InPtZr (F-43m, cubic) was studied in PET-OMAD-S (machine-learned potential), where its enthalpy of formation equals -0.76 eV per atom.